Computed values

## bare Ru(0001), surface Ru atom (bonded to 9 Ru, and to Cl and Al of the adsorbate; level with the adsorbate-free surface's top heavy atom) beside reacted AlMeCl2 (split into CH3AlCl (on Ru) and Cl (on Ru)), coverage 0.99 per nm²
r2SCAN ΔSCF on r2SCAN+rVV10 geometries results
remark: its lab check passed, but had no case like this; other products may be lower
Ru 3d5/2 core-level binding energy (CLBE, Fermi-level reference, aligned to one measured peak): 279.79 eV
ΔE_B(Ru 3d5/2) relative to the substrate line: -0.20 eV
Ru 3d5/2 BE shift from the substrate line (initial-state part only): -0.15 eV
ΔBE_final(Ru 3d5/2) vs. substrate peak: -0.05 eV

## bare (110) face of RuAl, surface Ru atom (bonded to 6 Al and 4 Ru, and to O and Si of the adsorbate; 0.2 Å above the adsorbate-free surface's top heavy atom) beside reacted Si(OEt)4 (split into C6H15O3Si (on Al and Ru) and C2H5O (on Al and Ru)), coverage 1.00 per nm²
RPBE ΔSCF on r2SCAN+rVV10 geometries results
remark: its lab check passed, but had no case like this; its calibration, in a metal, may not carry over; other products may be lower
Ru 3d5/2 core-level binding energy (CLBE, Fermi-level reference, aligned to one measured peak): 279.02 eV